Simulation summary

Q: What does PBEsol give for layered hexagonal (held flat) Al0.67Sc0.33N with Si on 2.08% of the cation sites and C on 2.08% of the anion sites (stress-free, one quasi-random Al31Sc16SiCN47 cell) (remark: not checked against measurements)?
A: The cell parameter a is 3.429 Å and the cell length c is 4.286 Å.

Q: What does HSE06 give for wurtzite-phase AlN in which 25% of the cations are replaced by magnesium and 25% by hafnium, with the substituents filling entire cation columns along the polar axis (stress-free, Al24Mg12Hf12N48 cell) (remark: not checked against measurements)?
A: The cell parameter a is 3.329 Å and the cell length c is 4.951 Å.

Task: estimate the r²SCAN result for zinc blende Al0.67Sc0.33N co-doped with 4.17% Zn and 4.17% Si on the cation sites (stress-free, one quasi-random Al28Sc16Si2Zn2N48 cell) (remark: not checked against measurements).
Answer: cell parameter a 4.536 Å

Task: estimate the r²SCAN result for the rock-salt phase of Al0.75Sc0.25N containing 8.33 at.% Be (cation basis) and 8.33 at.% O (anion basis) (stress-free, one quasi-random Al32Sc12Be4N44O4 cell) (remark: not checked against measurements).
Answer: cell parameter a 4.172 Å

Q: What does r²SCAN give for neodymium-doped AlN, hexagonal BN-like polymorph with planarity enforced, 4.17% cation-site doping (stress-free, one quasi-random Al46Nd2N48 cell) (remark: not checked against measurements)?
A: The cell parameter a is 3.327 Å and the cell length c is 4.236 Å.

Q: What does LDA give for rutile TiO2 with 1 Mg for Ti and 1 O vacancy in 8 formula units (lowest arrangement found, (101) film clamped to the lattice of SnO2, space group P1, the ideal rutile cell's axes) (remark: not checked against measurements; for one orientation of the dopants; the film keeps a shear from its dopants' order)?
A: The lattice parameter along the a axis is 4.693 Å, the lattice parameter b is 4.725 Å and the unit-cell dimension c is 2.929 Å.

Task: estimate the PBEsol result for rock salt Al0.67Sc0.33N with Zn on 8.33% of the cation sites and Hf on 8.33% of the cation sites (stress-free, one quasi-random Al24Sc16Hf4Zn4N48 cell) (remark: not checked against measurements).
Answer: cell parameter a 4.280 Å

Task: estimate the r²SCAN result for Ga2O3 (gallium oxide) (R-3c) (corundum-type structure).
Answer: unit-cell edge length a 4.994 Å and cell length c 13.461 Å
Experimentally, it has a = 4.98, c = 13.49 Å (corundum type).

Q: What does r2SCAN+rVV10 give for rock salt ZnO with Mn on 25% of the cation sites (stress-free, one quasi-random Zn36Mn12O48 cell) (remark: not checked against measurements)?
A: The cell parameter a is 4.297 Å.

Task: estimate the PBEsol result for perovskite SrTiO3:Nd,Al (4 Nd_Sr + 4 Al_Ti per 8 f.u.) (one quasi-random cell, stress-free, space group Cc, pseudocubic axes a ≤ b ≤ c) (remark: not checked against measurements).
Answer: lattice parameter along the a axis 3.802 Å, lattice parameter b 3.826 Å, unit-cell dimension c 3.826 Å, volume per f.u. 55.67 Å3, mean octahedron–anion–octahedron bond angle 165.0 deg and maximum deviation of the cell angles from 90° 0.4 deg

Task: estimate the PBEsol result for polar Pca2₁ ZrO2 containing Nd on 6.25% of cation sites together with compensating O-site vacancies on 1.56% of O sites ((111) film at -2% biaxial strain, one quasi-random Zr30Nd2O63 cell) (remark: not checked against measurements).
Answer: cell parameter a 5.229 Å, lattice constant b 5.055 Å and cell length c 5.102 Å

Q: What does PBEsol give for a rutile TiO2 supercell (16 formula units) with 1 Dy substituting for Ti and 1 F for O (lowest arrangement found, stress-free, space group Cm, the ideal rutile cell's axes a ≤ b) (remark: not checked against measurements; the rutile cell can't hold a distortion that may lower it)?
A: The lattice parameter along the a axis is 4.627 Å, the lattice parameter b is 4.628 Å, the unit-cell dimension c is 2.987 Å, the volume per f.u. is 31.97 Å3 and the maximum deviation of the cell angles from 90° is 1.3 deg.